Simulation summary

SrNbF$_{6}$ (C2) by r²SCAN => E$_{form}$ -3.62 eV atom⁻¹
Ba$_{4}$Sr$_{4}$Ca$_{5}$ (I4/m) by r²SCAN => E$_{form}$ 0.01 eV atom⁻¹
TlMgInCl$_{6}$ (P$\bar{3}$1c) by r2SCAN+rVV10 => E$_{form}$ -1.66 eV atom⁻¹
Fr$_{3}$Pu$_{2}$Cl$_{8}$ (P$\bar{1}$) by r2SCAN+rVV10 => E$_{form}$ -2.36 eV atom⁻¹
D03 Ta3W (Fm-3m) by r²SCAN => E$_{form}$ -0.04 eV atom⁻¹
V$_{8}$W$_{3}$Al (R3m) by r²SCAN => E$_{form}$ -0.04 eV atom⁻¹
TlS$_{2}$Cl$_{4}$ (P1) by r2SCAN+rVV10 => E$_{form}$ -0.56 eV atom⁻¹
Sc5Au2 (Ibam) by r²SCAN => E$_{form}$ -0.54 eV atom⁻¹
LaAc(AsO$_{4}$)$_{2}$ (I$\bar{4}$m2) by r²SCAN => E$_{form}$ -2.59 eV atom⁻¹
SrHgPb (P63mc) by r²SCAN => E$_{form}$ -0.59 eV atom⁻¹
Tl$_{3}$IF$_{2}$ (P2$_{1}$/m) by r2SCAN+rVV10 => E$_{form}$ -1.50 eV atom⁻¹
Mg$_{2}$Zr$_{2}$Zn$_{15}$ (R$\bar{3}$m) by r²SCAN => E$_{form}$ -0.17 eV atom⁻¹